{"compound": "near-surface S out-diffusion in Pd(111)", "system": "S areal density 1.7 nm⁻², from the energetically preferred site 2.15–4.3 Å below the surface to that in the top 2.15 Å", "method": "RPBE + harmonic transition-state theory on rescaled rev-vdW-DF2 geometries and vibrations", "remark": "not checked against measurements; the saddle leads to a state with a displaced host atom", "log₁₀ rate constant (s⁻¹) at 200 °C": 6.6, "log₁₀ rate constant (s⁻¹) at 300 °C": 7.8, "log₁₀ rate constant (s⁻¹) at 400 °C": 8.6}
{"compound": "amorphous indium-gallium oxide (3:1 In:Ga)", "system": "In atom (bonded to 6 O; 3.59 Å from the defect) at an O vacancy (charge +2; the missing O was bonded to 2 In and 2 Ga; nearest metals Ga at 2.0 Å, Ga at 2.1 Å, In at 2.6 Å, In at 2.7 Å and In at 3.6 Å)", "method": "HSE06 on r2SCAN geometries", "remark": "such values missed their lab check, which had only other elements; a learned potential made the glass; the sign means little, as η is near 1", "¹¹⁵In quadrupolar coupling constant C_Q [MHz]": -137}